Simulation summary

C_i near the SiO2/4H-SiC(0001) and (000-1) interfaces (structure model 3), 0.9 Å into the amorphous SiO2 from interface 1, the Si face, (0001), of 4H-SiC against SiO2, bonded to 1 C + 1 H at charge +2, bonded to 1 C + 1 H + 1 Si at charge -2 by HSE06 (remark: one site in one model; the defect moves or rebonds away from this site; this method missed its lab check) -> C-13 isotropic hyperfine constant (A_iso) on the maximum-spin atom, charge state +1 269.8 MHz